PBEsol gives InAlSb$_{2}$(010) surface (Cm, #8) (5.6 Å thick film) a surface energy per unit area of 0.3 J m-2. r2SCAN gives Zr$_{6}$CO$_{2}$(10$\bar{1}$0) surface (P$\bar{3}$1m, #162) (14.6 Å thick film) a calculated bandgap energy of 0.0 eV. PBEsol gives a substitutional I impurity at the Te site (I$_\text{Te}$) (site 1 of 2) in Y$_{4}$SnPTe$_{2}$ (P2/m, #10) (1 out of 8) an energy of substitution of 0.4 eV. SCAN gives a neutral Au vacancy (V$_\text{Au}$) in Au$_{3}$Ag (P6$_{3}$/mmc, #194) (24-atom simulation cell) a density of states within about 0.4 eV of the Fermi energy of 0.260 states/eV per atom.